Calculations on the tetragonal CeOsSi3 (100) surface [I4mm] (d_slab = 12.5 Å) with PBEsol yield a work function φ of 4.26 eV.